Simulation summary

## AgAlSiSe4 (space group I-4, no. 82)
PET-OMAD-S (machine-learned potential) results
ΔH_f: -0.51 eV/atom

## ordered Rb0.25K0.5Na0.25I (space group P2/m, no. 10)
PET-MAD-S 1.6 (machine-learned potential) results
ΔH_f: -1.76 eV/atom

## CuCd2As2O8 (space group P-1)
SevenNet-l3i5 (machine-learned potential) results
ΔH_f: -1.13 eV/atom

## LaPd2Ga (space group R-3m, no. 166)
HSE results
ΔH_f: -1.00 eV/atom

## Cd3Hg3Se2S4 (space group Cm)
r2SCAN+SOC results
remark: doubtful: it includes the strain energy of another functional's geometry
ΔH_f: -0.52 eV/atom

## Na4GaI3Cl2 (space group Cm, no. 8)
PET-MAD-S 1.6 (machine-learned potential) results
ΔH_f: -1.51 eV/atom

## ordered Cs0.25Rb0.5Na0.25F (space group Imm2, no. 44)
r²SCAN results
ΔH_f: -2.80 eV/atom

## ordered BaRhSi2.5Ge0.5 (space group Amm2, no. 38)
MACE-MPA-0 (machine-learned potential) results
ΔH_f: -0.54 eV/atom

## La2AgC (space group R-3m, no. 166)
MACE-MPA-0 (machine-learned potential) results
ΔH_f: -0.14 eV/atom

## ordered GaTe0.5Se0.5 (space group P-6m2, no. 187)
r2SCAN+D4 results
ΔH_f: -0.52 eV/atom

## SrPdCd4 (space group P-6m2, no. 187)
SCAN+rVV10 results
ΔH_f: -0.35 eV/atom

## ordered Sn0.125Ge0.625Si0.25 (space group Pmm2, no. 25)
SCAN results
remark: doubtful: it includes the strain energy of another functional's geometry
ΔH_f: 0.06 eV/atom

## SrCa4CdS6 (space group C2/m, no. 12)
SCAN results
remark: doubtful: it includes the strain energy of another functional's geometry
ΔH_f: -2.17 eV/atom

## AgIn2 (space group Fm-3m)
PET-OMAD-S (machine-learned potential) results
ΔH_f: -0.03 eV/atom

## ordered CuSn0.5Ge0.5Te2 (space group I-42m, no. 121)
MACE-MPA-0 (machine-learned potential) results
ΔH_f: -0.10 eV/atom

## K2HfWO6 (space group Fm-3m, no. 225)
GGA-PBEsol results
ΔH_f: -2.67 eV/atom